## Mn_S in free-standing monolayer 2H-WS<sub>2</sub>
dielectric-dependent range-separated hybrid r2SCAN results
preferred charge state when the Fermi level lies at the middle of the band gap: 0.00 e
maximum stable defect charge q<sub>max</sub>: 1 e
smallest stable q (signed): -1 e